DFT results

Formula  Case  Functional  Remark  Result
pristine Ag(111)  ordered monolayer of the carboxylic acid C7HF5O2 (R-COOH → RCOO* + ½ H2, R = pentafluorophenyl), 2.78 molecules per nm², 1 per cell  rev-vdW-DF2  this kind of calculation missed its lab check; such changes were mostly too negative  work function shift ΔΦ on coating 0.72 eV
pristine Ir(111)  ordered monolayer of the thiol C11H24OS (R-SH → RS* + ½ H2, R = 11-hydroxyundecyl), 5.24 molecules per nm², 1 per cell  r2SCAN+rVV10 on rev-vdW-DF2 geometries  this kind of calculation missed its lab check; such changes were mostly too negative  work function shift ΔΦ on coating -2.11 eV
bare wurtzite ZnO(10-10)  ordered monolayer of C6H6O (R-OH → RO* + H*, R = phenyl, H* on a surface anion), 2.39 molecules per nm², 2 per cell  BEEF-vdW on rev-vdW-DF2 geometries  this kind of calculation missed its lab check; such changes were mostly too negative  work function shift ΔΦ on coating (vacuum-level step, excluding band bending) -0.51 eV
bare GaN(10-10)  ordered monolayer of the carboxylic acid C12H22O2 (R-COOH → RCOO* + H*, R = undec-10-enyl, H* on a surface anion), 3.04 molecules per nm², 1 per cell  BEEF-vdW on rev-vdW-DF2 geometries  this kind of calculation missed its lab check; such changes were mostly too negative  work function shift ΔΦ on coating (vacuum-level step, excluding band bending) -1.02 eV
pristine Ti(0001)  ordered monolayer of the amine C10H6F17N (R-NH2 → RNH2*, R = 1H,1H,2H,2H-perfluorodecyl), 2.69 molecules per nm², 1 per cell  optB88-vdW on rev-vdW-DF2 geometries  this kind of calculation missed its lab check; r2SCAN+rVV10's magnetism here may be an artefact; such changes were mostly too negative; noisy by about 0.05 eV; without spin, though the layer may be magnetic  work function shift ΔΦ on coating -1.10 eV
bare tetragonal SrTiO3(001), SrO-ended  ordered monolayer of the carboxylic acid C13H26O2 (R-COOH → RCOO* + H*, R = dodecyl, H* on a surface anion), 3.3 molecules per nm², 1 per cell  r2SCAN+rVV10 on rev-vdW-DF2 geometries  this kind of calculation missed its lab check; such changes were mostly too negative  work function shift ΔΦ on coating (vacuum-level step, excluding band bending) 1.64 eV
unmodified RuAl (110) surface  ordered monolayer of the alkyne C14H26 (R-C≡CH → RCC* + ½ H2, R = dodecyl), 3.99 molecules per nm², 1 per cell  r2SCAN+rVV10 on rev-vdW-DF2 geometries  this kind of calculation missed its lab check; r2SCAN+rVV10's magnetism here may be an artefact; such changes were mostly too negative  work function shift ΔΦ on coating -0.77 eV
clean (1-102) facet of α-phase Al2O3  ordered monolayer of the phosphonic acid C10H6F17O3P (R-PO(OH)2 → RPO3H* + H*, R = 1H,1H,2H,2H-perfluorodecyl, H* on a surface anion), 2.74 molecules per nm², 2 per cell  rev-vdW-DF2  this kind of calculation missed its lab check; such changes were mostly too negative; protons moved, so the layer isn't quite the equation's product  work function shift ΔΦ on coating (vacuum-level step, excluding band bending) 0.78 eV
unmodified MgO (100) surface  ordered monolayer of the amine C4H11N (R-NH2 → RNH2*, R = butyl), 3.79 molecules per nm², 1 per cell  BEEF-vdW on rev-vdW-DF2 geometries  this kind of calculation missed its lab check; such changes were mostly too negative  work function shift ΔΦ on coating (vacuum-level step, excluding band bending) -1.58 eV
bare (001)-oriented monoclinic HfO2 surface  ordered monolayer of the phosphonic acid C11H23O3P (R-PO(OH)2 → RPO3H* + H*, R = undec-10-enyl, H* on a surface anion), 2.53 molecules per nm², 2 per cell  optB88-vdW on rev-vdW-DF2 geometries  this kind of calculation missed its lab check; such changes were mostly too negative; the surface may rebuild to a lower form; protons moved, so the layer isn't quite the equation's product; includes a rearrangement of the surface  work function shift ΔΦ on coating (vacuum-level step, excluding band bending) -1.89 eV
bare rutile SnO2(110)  ordered monolayer of the sulfonic acid C18H38O3S (R-SO3H → RSO3* + H*, R = octadecyl, H* on a surface anion), 4.66 molecules per nm², 2 per cell  BEEF-vdW on rev-vdW-DF2 geometries  this kind of calculation missed its lab check; sensitive to the slab's thickness; such changes were mostly too negative; not every molecule is bonded to the surface  work function shift ΔΦ on coating (vacuum-level step, excluding band bending) -1.14 eV
bare Pt(111)  ordered monolayer of the carboxylic acid C7H6O2 (R-COOH → RCOO* + ½ H2, R = phenyl), 3.75 molecules per nm², 1 per cell  optB88-vdW on rev-vdW-DF2 geometries  this kind of calculation missed its lab check; such changes were mostly too negative; noisy by about 0.05 eV  work function shift ΔΦ on coating -2.05 eV
pristine Al(111)  ordered monolayer of the phosphonic acid C11H25O4P (R-PO(OH)2 → RPO3H* + ½ H2, R = 11-hydroxyundecyl), 4.15 molecules per nm², 2 per cell  r2SCAN+rVV10 on rev-vdW-DF2 geometries  this kind of calculation missed its lab check; such changes were mostly too negative; a thicker slab binds a little more weakly  work function shift ΔΦ on coating -1.99 eV
pristine W(110)  ordered monolayer of the thiol C8H18S (R-SH → RS* + ½ H2, R = octyl), 3.54 molecules per nm², 1 per cell  optB88-vdW on rev-vdW-DF2 geometries  this kind of calculation missed its lab check; such changes were mostly too negative; noisy by about 0.05 eV  work function shift ΔΦ on coating -1.78 eV
bare (-111)-oriented monoclinic ZrO2 surface  ordered monolayer of the amine C10H6F17N (R-NH2 → RNH2*, R = 1H,1H,2H,2H-perfluorodecyl), 2.25 molecules per nm², 1 per cell  rev-vdW-DF2  this kind of calculation missed its lab check; such changes were mostly too negative  work function shift ΔΦ on coating (vacuum-level step, excluding band bending) -0.63 eV
unmodified NiAl (110) surface  ordered monolayer of the alkyne C14H26 (R-C≡CH → RCC* + ½ H2, R = dodecyl), 3.46 molecules per nm², 2 per cell  rev-vdW-DF2  this kind of calculation missed its lab check; such changes were mostly too negative  work function shift ΔΦ on coating -1.37 eV
pristine Ni(111)  ordered monolayer of the phosphonic acid C12H24F3O3P (R-PO(OH)2 → RPO3H* + ½ H2, R = 12,12,12-trifluorododecyl), 3.85 molecules per nm², 1 per cell  r2SCAN+rVV10 on rev-vdW-DF2 geometries  this kind of calculation missed its lab check; such changes were mostly too negative  work function shift ΔΦ on coating 0.35 eV
bare GeO2(110) in the rutile structure  ordered monolayer of the sulfonic acid C8H18O3S (R-SO3H → RSO3* + H*, R = octyl, H* on a surface anion), 4.2 molecules per nm², 3 per cell  r2SCAN+rVV10 on rev-vdW-DF2 geometries  this kind of calculation missed its lab check; sensitive to the slab's thickness; such changes were mostly too negative; not every molecule is bonded to the surface  work function shift ΔΦ on coating (vacuum-level step, excluding band bending) -1.73 eV
clean hexagonal La2O3(0001) slab  ordered monolayer of the sulfonic acid C10H5F17O3S (R-SO3H → RSO3* + H*, R = 1H,1H,2H,2H-perfluorodecyl, H* on a surface anion), 2.99 molecules per nm², 2 per cell  r2SCAN+rVV10 on rev-vdW-DF2 geometries  this kind of calculation missed its lab check; such changes were mostly too negative; includes a rearrangement of the surface  work function shift ΔΦ on coating (vacuum-level step, excluding band bending) -0.41 eV
bare CoSi2(111), ending in a Si-Co-Si trilayer  ordered monolayer of the amine C4H11N (R-NH2 → RNH2*, R = butyl), 5.47 molecules per nm², 2 per cell  r2SCAN+rVV10 on rev-vdW-DF2 geometries  this kind of calculation missed its lab check; such changes were mostly too negative; not every molecule is bonded to the surface  work function shift ΔΦ on coating -2.88 eV
bare TiO2(110) in the rutile structure  ordered monolayer of the thiol C6HF5S (R-SH → RS* + H*, R = pentafluorophenyl, H* on a surface anion), 3.49 molecules per nm², 2 per cell  r2SCAN+rVV10 on rev-vdW-DF2 geometries  this kind of calculation missed its lab check; sensitive to the slab's thickness; such changes were mostly too negative; not every molecule is bonded to the surface; protons moved, so the layer isn't quite the equation's product  work function shift ΔΦ on coating (vacuum-level step, excluding band bending) 0.70 eV